DFT results

Calculations on SnO (space group Pmn2_1, orthorhombic) (+1% biaxial strain in the (001) plane) with r2SCAN+rVV10 yield a strain perpendicular to the (001) plane of -1.516 %. With DFT-r2SCAN, we obtain for NbZrGe2Sb2 (space group P4mm, tetragonal) (-2% biaxial strain in the (001) plane) a strain perpendicular to the (001) plane of 1.137 %. With DFT-r2SCAN, we obtain for Co2CaSi2 (space group I4/mmm, tetragonal) (+2.4% biaxial strain in the (001) plane) a strain perpendicular to the (001) plane of -1.738 %. Calculations on VCrNi8 (space group P4/m) (-2.4% biaxial strain in the (001) plane) with DFT-r2SCAN yield a strain perpendicular to the (001) plane of 3.017 %. With DFT-HSE06, we obtain for Ag2HgGeS4 (space group I-42m) (-2% biaxial strain in the (001) plane) a strain perpendicular to the (001) plane of 2.568 %. Calculations on SrLiNaSiO4 (space group I-4, tetragonal) (-2% biaxial strain in the (001) plane) with DFT-r2SCAN yield a strain perpendicular to the (001) plane of 2.794 %. Calculations on BiIn2Ni4Ti4Sb (space group I-4, tetragonal) (-1% biaxial strain in the (001) plane) with DFT-HSE06 yield a strain perpendicular to the (001) plane of 0.767 %. Calculations on SnZn2SiN4 (space group I-4, tetragonal) (+2% biaxial strain in the (001) plane) with DFT-r2SCAN yield a strain perpendicular to the (001) plane of -2.338 %. Calculations on ZrHfO4 (space group I-4m2, tetragonal) (+0.75% biaxial strain in the (001) plane) with DFT-r2SCAN yield a strain perpendicular to the (001) plane of -0.912 %. Calculations on PbSiGe6 (space group I-4, tetragonal) (+1% biaxial strain in the (001) plane) with DFT-r2SCAN yield a strain perpendicular to the (001) plane of -0.760 %. With DFT-r2SCAN, we obtain for Cs2SeCl4Br2 (space group I4/mmm, tetragonal) (+3% biaxial strain in the (001) plane) a strain perpendicular to the (001) plane of -3.195 %. Calculations on PdPtFe2 (space group P4/mmm, tetragonal) (+2.4% biaxial strain in the (001) plane) with DFT-r2SCAN yield a strain perpendicular to the (001) plane of -2.439 %. Calculations on BeS (space group P4_2/mnm, tetragonal) (+4.5% biaxial strain in the (001) plane) with DFT-r2SCAN yield a strain perpendicular to the (001) plane of -1.946 %. With DFT-r2SCAN, we obtain for Cs2SeI4 (space group I4/mmm, tetragonal) (+1.5% biaxial strain in the (001) plane) a strain perpendicular to the (001) plane of -1.237 %. Calculations on SnSi6C (space group P-42m, tetragonal) (+2.4% biaxial strain in the (001) plane) with DFT-r2SCAN yield a strain perpendicular to the (001) plane of -2.147 %. With DFT-HSE06, we obtain for Rb2VF4 (space group I4/mmm) (-0.5% biaxial strain in the (001) plane) a strain perpendicular to the (001) plane of 0.294 %. Calculations on Sc2GaN3 (space group I4/mmm) (+1% biaxial strain in the (001) plane) with DFT-HSE06 yield a strain perpendicular to the (001) plane of -0.753 %. Calculations on ZnTiN2 (space group I-42d) (+4.5% biaxial strain in the (001) plane) with DFT-r2SCAN yield a strain perpendicular to the (001) plane of -6.050 %. Calculations on CuAl3P2Se2 (space group P-4m2) (+2% biaxial strain in the (001) plane) with DFT-r2SCAN yield a strain perpendicular to the (001) plane of -2.245 %. Calculations on scheelite NbLuO4 (-0.5% biaxial strain in the (001) plane) with DFT-r2SCAN yield a strain perpendicular to the (001) plane of 0.318 %. Calculations on YCo2Ge2 (space group I4/mmm) (+3% biaxial strain in the (001) plane) with DFT-r2SCAN yield a strain perpendicular to the (001) plane of -2.667 %. With DFT-r2SCAN, we obtain for Ga2AgZr (space group P4/mmm, tetragonal) (-1.5% biaxial strain in the (001) plane) a strain perpendicular to the (001) plane of 1.351 %. Calculations on MgSeO4 (space group I-4, tetragonal) (-1.5% biaxial strain in the (001) plane) with DFT-r2SCAN yield a strain perpendicular to the (001) plane of 1.677 %. Calculations on AcCuOTe (space group P4/nmm) (+2% biaxial strain in the (001) plane) with DFT-r2SCAN yield a strain perpendicular to the (001) plane of -2.502 %.